Computed values

formula & case & method & arsenic-75 quadrupolar coupling constant C$_{Q}$ [MHz] & Voronoi spin population of the atom [electrons] \\
\hline
zincblende gallium arsenide & carbon interstitial (C$_{\mathrm{i}}$), charge 0, spin 1, about Cs symmetry, nucleus: As with 4 Ga at 2.42 to 2.46 Å, 4.92 Å from the atom with the most spin, mean of 2 alike & DD-PBE0 on HSE06 geometries & 15.3 & 0.035 \\